RPBE//rev-vdW-DF2 run on reaction Ni(CH2CHCH2)Cp(g) + 5 Al(CH3)3(g) → NiAl3(s) + 2 AlCp(g) + 13/2 C2H2(g) + 16 H2(g) (remark: this method missed its lab check, putting depositions too far uphill) finished: electronic reaction energy = 21.19 eV, reaction free energy with each gas at 1 bar (200 °C) = 8.42 eV, reaction free energy with each gas at 1 bar (300 °C) = 6.38 eV, reaction free energy with each gas at 1 bar (400 °C) = 4.31 eV
r2SCAN run on amorphous In-Ga-Zn oxide (In:Ga:Zn = 5:1:6), O atom (neighbours Zn at 1.97 Å (which has 4 O), Zn at 2.04 Å (4 O), In at 2.13 Å (4 O), In at 2.27 Å (6 O); 2.62 Å from the defect) at an O vacancy holding one H (charge +1; as H on metal; the missing O was bonded to 1 In, 1 Ga and 1 Zn; nearest metals Ga at 1.8 Å, In at 2.0 Å, Zn at 2.8 Å, In at 3.4 Å and Zn at 3.7 Å) (remark: not checked against measurements; a learned potential made the glass; without the cell's charged background, about 0.2 eV higher per unit of positive charge; with the core hole its sign may differ) finished: initial-state O 1s binding-energy shift (relative to its element's mean in the defect-free film) = 0.23 eV, initial-state O 1s binding-energy shift (relative to the same atom without the defect) = 0.34 eV